crystal  symmetry  system  theory  remark  surface energy [J/m2]
(100) ordered Ga₀.₆Al₀.₄P surface  Imm2, No. 44  7.7 Å thick film  mBEEF  doubtful: it includes the strain energy of another functional's geometry  0.9
(100) intermetallic Mo₂CoNi surface  I4/mmm, No. 139  7.4 Å thick film  SCAN+rVV10  doubtful: it includes the strain energy of another functional's geometry  3.1
(001) intermetallic CuSn₂ surface  Pnma, No. 62  5.9 Å thick film  HSE06  doubtful: it includes the strain energy of another functional's geometry  0.4
HfZrCSb  P-3m1  (11-20) surface, 8.5 Å film  BEEF-vdW  doubtful: it includes the strain energy of another functional's geometry  1.7